Computed values

r²SCAN run on Ba3Hf2O5S2 in No. 139 finished: E_hull = 57 meV/atom, cohesive energy (E_coh) = 6.47 eV atom⁻¹, density ρ = 6.91 g/cm³, DFT+SOC formation energy = -3.223 eV atom⁻¹